Computed values

1. orthorhombic Cl<sub>3</sub>FK<sub>2</sub>V (Immm, No. 71): r2SCAN+D3(BJ)-ATM (remark: not the ground state; doubtful) effective mass of electrons 0.96 m_e
2. monoclinic Al<sub>2</sub>GaN<sub>2</sub>P (Cm, No. 8): DFT (r2SCAN) effective mass of electrons 0.32 m_e
3. rhombohedral AuO<sub>2</sub>Sc (R-3m, No. 166): DFT (LDA) effective mass of electrons 0.31 m_e
4. Pb₄SSeTe₂ (P3m1): r2SCAN+SOC effective mass of electrons 0.29 m_e
5. monoclinic Ag<sub>3</sub>AuLi<sub>4</sub>S<sub>4</sub> (C2/m, No. 12): EV93 effective mass of electrons 0.66 m_e
6. tetragonal Cl<sub>8</sub>HfTh (I-4m2, No. 119): DFT (r2SCAN) effective mass of electrons 2.21 m_e
7. monoclinic Br<sub>2</sub>CdCl<sub>2</sub>K<sub>2</sub> (C2/m, No. 12): DFT (r2SCAN) effective mass of electrons 0.41 m_e
8. trigonal Al<sub>2</sub>AsInP<sub>2</sub> (P3m1, No. 156): TASK effective mass of electrons 0.34 m_e